Formula	Space group	Case	Method	Remark	Result
lone lithium atom on a free-standing one-layer 1H-WSe$_2$ membrane with one missing Se atom in the top face	-	-	HSE06+rVV10 on r²SCAN+rVV10 geometries	the same calculation in r2SCAN+rVV10 missed its lab check	binding energy at the most stable site, relative to the free atom (positive = bound) 2.44 eV; energy of the lowest-energy site referenced to the adatom on the pristine sheet -1.25 eV
Cu	Fm$\bar{3}$m, cubic	substitutional-interstitial Ta-C pair (Ta on the Cu site), 108-site cell, d$_{pair}$ = 1.98 Å, 4 host neighbors in common, CN(C–Cu) = 5	r²SCAN	not checked against measurements	pair binding energy (positive when binding is favorable) 0.912 eV
one Bi atom on free-standing monolayer h-BN with a four-atom hole (one N and its three neighbours) whose 6 rim atoms each carry one H	-	-	rev-vdW-DF2 on r²SCAN+rVV10 geometries	the same calculation in r2SCAN+rVV10 missed its lab check	binding energy at the most stable site, relative to the free atom (positive = bound) 0.24 eV; energy at the top of the pass-through barrier, relative to the atom far from the sheet 2.08 eV; energy of the lowest-energy site referenced to the adatom on the pristine sheet -0.06 eV; relative energy of the pass-through transition state (zero: adatom on pristine sheet) 2.26 eV
one Al adatom on 6% biaxially tensile-strained free-standing monolayer 1H-MoS$_2$ with two S vacancies, one on each face, as near as they can be	-	-	RPBE on r²SCAN+rVV10 geometries	the same calculation in r2SCAN+rVV10 missed its lab check	binding energy at the most stable site, relative to the free atom (positive = bound) 3.38 eV; energy at the top of the pass-through barrier, relative to the atom far from the sheet -2.24 eV; energy of the lowest-energy site referenced to the adatom on the pristine sheet -1.56 eV; relative energy of the pass-through transition state (zero: adatom on pristine sheet) -0.43 eV